DFT results

We ran r2SCAN on r2SCAN+rVV10 geometries on a surface F atom (bonded to 2 Hf, and to Zr of the adsorbate; 0.1 Å above the adsorbate-free surface's top heavy atom) beside intact adsorbed ZrCl4 on fluorinated monoclinic HfO2(001) with 7.6 × 10¹⁴ bridging F atoms/cm² (coverage 0.95 per nm²) (remark: one of several forms of this termination; the surface is metastable, as it has a lower form) and found that its F Bader charge (ground state) is -0.78 e and its q_Bader(F) with the core hole (hole charge included) is -0.05 e.

We ran r2SCAN on a F_i center in AlTi2C in P63/mmc (most stable site, F next to 3 Al and 2 Ti) and found that its q_Bader(F) is -1.03 e and its F Bader volume is 11.0 Å^3.

We ran r2SCAN on r2SCAN+rVV10 geometries on an F atom (in F4W; bonded to W; one of 2 alike) of the adsorbed product of the step WF5* → WF4* + F* (earlier: WF6 dissociates at its bond to F) on bare Co(0001) surface (coverage 1.19 per nm²) (remark: the product may have lower forms) and found that its F Bader charge (ground state) is -0.61 e, its q_Bader(F) with the core hole (hole charge included) is 0.02 e and its Bader electron gain ΔN of the adsorbate in response to core ionization (overestimates the transferred charge) is 0.83.

We ran r2SCAN on r2SCAN+rVV10 geometries on a surface F atom (bonded to Zn, and to Al of the adsorbate; 0.1 Å above the adsorbate-free surface's top heavy atom) beside reacted AlCl3 (split into AlCl2 (on F and O) and Cl (on Zn)) on wurtzite ZnO(10-10) bearing 11.9 F per nm² after fluorination (coverage 0.75 per nm²) (remark: the surface is metastable, as it has a lower form; other products may be lower) and found that its F Bader charge (ground state) is -0.84 e and its q_Bader(F) with the core hole (hole charge included) is -0.05 e.

When a F_i center in zirconium monocarbide in Fm-3m (most stable site, F takes a site of C and pushes that atom out, F next to 6 Zr and 1 C, host C displaced off the lattice sites) is calculated with r2SCAN, the q_Bader(F) is -0.89 e and the F Bader volume is 10.6 Å^3.

We ran r2SCAN on r2SCAN+rVV10 geometries on an F atom (bonded to C; one of 6 alike) of intact adsorbed hexafluoroacetylacetone (enol) on bare Pd(111) surface (coverage 0.95 per nm²) and found that its F Bader charge (ground state) is -0.67 e, its q_Bader(F) with the core hole (hole charge included) is 0.04 e, its Bader electron gain ΔN of the adsorbate in response to core ionization (overestimates the transferred charge) is 0.49 and its range of initial-state F 1s core-level shifts among like atoms (max − min) is 0.52 eV.

We ran r2SCAN on r2SCAN+rVV10 geometries on an F atom (in F4Mo; bonded to Mo; accepting an H bond from O; one of 2 alike) of the adsorbed product of the step O-H* + O-MoF5* → (O)2MoF4* + HF (earlier: MoF6 binds at O-H and loses F as HF) on amorphous InGaZnO4 surface at a coverage of 6.9 OH per nm² (coverage 0.86 per nm²) (remark: one small patch, and a learned potential made the glass; the surface is metastable, as it has a lower form; the product may have lower forms) and found that its F Bader charge (ground state) is -0.67 e and its range of initial-state F 1s core-level shifts among like atoms (max − min) is 0.56 eV.

When the F_O-Ga_Zr complex in m-zirconium oxide (charge 0, on the O site with 3 Zr at 2.05 to 2.16 Å, atom: F with 2 Zr at 2.19 to 2.26 Å, 1 Ga at 2.32 Å and 5 O at 2.59 to 2.80 Å, part of the defect) is calculated with r2SCAN, the net Bader charge on F in the ground state is -0.80 e.

When an F atom (bonded to Cl) of intact adsorbed ClF3 on clean (101) face of TiO2 in the anatase structure (coverage 0.86 per nm²) is calculated with r2SCAN on r2SCAN+rVV10 geometries (remark: at best metastable, as a reacted form is lower; less sure, as electrons probably drifted into a level that the hole pulls down), the q_Bader(F) with the core hole (hole charge included) is 0.11 e and the Bader electron gain ΔN of the adsorbate in response to core ionization (overestimates the transferred charge) is 0.47.

We ran r2SCAN on r2SCAN+rVV10 geometries on an F atom (bonded to Ta, and to Ni of the surface) of intact adsorbed TaF5 on bare (010) surface of NiSi (space group Pnma, b < a and b < c) (coverage 0.89 per nm²) (remark: the thin slab distorts; the surface is metastable, as it has a lower form; partly dissociated, with a bond stretched by over 18%; at best metastable, as a reacted form is lower) and found that its F Bader charge (ground state) is -0.68 e, its q_Bader(F) with the core hole (hole charge included) is -0.02 e and its Bader electron gain ΔN of the adsorbate in response to core ionization (overestimates the transferred charge) is 0.60.

We ran r2SCAN on interstitial F in WSi2 in I4/mmm (another low site, F next to 1 Si and 2 W, 1.04 Å from the nearest ideal Si site) and found that its q_Bader(F) is -0.97 e and its F Bader volume is 7.8 Å^3.

We ran r2SCAN on migration of the F interstitial in vanadium disilicide in P6222 (at the highest saddle for diffusion in three dimensions, F next to 2 Si and 1 V) and found that its q_Bader(F) is -1.00 e and its F Bader volume is 8.3 Å^3.